Within DFT (r2SCAN), an O atom (neighbours In at 2.07 Å (which has 5 O), In at 2.07 Å (5 O), In at 2.12 Å (5 O); 2.74 Å from the defect) at an O vacancy (charge +2; the missing O was bonded to 1 In, 1 Ga and 1 Zn; nearest metals Zn at 2.4 Å, Ga at 2.7 Å, In at 2.8 Å, Zn at 3.2 Å and Zn at 3.3 Å) in amorphous In-Ga-Zn-O (In:Ga:Zn = 5:1:6) (remark: such values missed their lab check; a learned potential made the glass) is found to have a quadrupole coupling C_Q of ¹⁷O of 4.07 MHz and a field-gradient asymmetry η of 0.36.